BiNd$_2$Sb (R$\bar{3}$m) by r²SCAN, with independent particles => film's extinction coefficient k at 248 nm 2.43, film's refractive index n at 248 nm 1.98
Cd$_5$TeS$_4$ (101) surface (I$\bar{4}$m2) by r²SCAN+rVV10 (remark: may be polar) => surface energy 0.57 J/m²
MgZrI6 (P-31c) by r²SCAN+rVV10 => calculated band gap 1.97 eV
Au2InGa2 (P63/mmc) by DFT (r2SCAN) => resistivity at 300 K 12.0 μΩ cm
LiBS$_3$ (P2$_1$/c) by r²SCAN+rVV10 => energy of formation -0.69 eV per atom
CuRb$_3$O$_2$ (P2$_1$/c) by r²SCAN+U => bulk modulus 29 GPa
MgKSb (P4/nmm) by G0W0 with the Wannier-Mott model (from r²SCAN) (remark: with the binding by the Wannier-Mott model) => calculated optical gap by G0W0 and the Bethe-Salpeter equation 2.31 eV
Ga$_3$RuZr$_2$ (001) surface (Pm) by DFT (r2SCAN) => surface energy 1.54 J/m²